formula, system, functional, remark, result
hydroxylated (101) face of α-cristobalite SiO2 with 4.9 OH nm⁻² present as single silanols, "band of the symmetric N-C stretch of CH3 bonded to N (one mode per cell) at the reacting site before the step O-Hf(C5H5)(NMe2)(OH)* + H2O → O-Hf(C5H5)(OH)2* + HNMe2 (earlier: HfCp(NMe2)3 binds at O-H and loses NMe2 as HNMe2, then H2O replaces the grafted group's NMe2 with OH, releasing HNMe2), 1.6 nm² per periodic cell", PBEsol, "not checked against measurements; rough, from few k-points", "infrared intensity (per cell, summed over both in-plane directions) 120 km/mol"
monoclinic hafnium oxide, "Sn_{Hf}-Sn_{Hf} pair, charge +1, spin 1/2, about C1 symmetry, nucleus: O with 3 Hf at 2.04 to 2.19 Å, 2.65 Å from the atom with the most spin", PBEsol on HSE06 geometries, -, isotropic ¹⁷O hyperfine coupling a -8.20 MHz; axial ¹⁷O hyperfine coupling b (A∥ = a + 2b) -15.7 MHz; quadrupole coupling eQVzz/h of ¹⁷O -1.67 MHz; net spin on the atom (in its Voronoi cell) 0.102 electrons
"[WCl4(py)]⁻ formation by dissociative electron attachment to gas-phase WCl5(py), with a neutral Cl atom as co-fragment", py: pyridine, ωB97M-V//ωB97X-D3(BJ), not checked against measurements, thermochemical threshold energy at 0 K 0.56 eV
amorphous Ga-Zn mixed oxide with a molar Ga-to-Zn ratio of 1:5, "Zn atom (bonded to 4 O; 3.90 Å from the defect) at an O vacancy (charge 0; the missing O was bonded to 4 Zn; nearest metals Zn at 1.5 Å, Zn at 1.5 Å, Zn at 1.9 Å, Zn at 2.4 Å and Zn at 3.4 Å)", HSE06 on r2SCAN geometries, such values missed their lab check; a learned potential made the glass, quadrupole coupling C_Q of ⁶⁷Zn -18.3 MHz